Q: What does EV93 give for the copper tin telluride Cu2SnTe3 in Cc (Cc configuration)?
A: The density of states within about 0.4 eV of the Fermi energy is 0.198 states/eV per atom.

Q: What does PET-OMat-S (machine-learned potential) give for intermetallic Pt3Pd4 in R3?
A: The modulus of rigidity (Hill average) is 41.79 GPa, the Young's modulus (Voigt–Reuss–Hill average) is 117.2 GPa, the C11 is 271.1 GPa, the C12 is 170.5 GPa, the C13 is 154.8 GPa and the C33 is 288.2 GPa.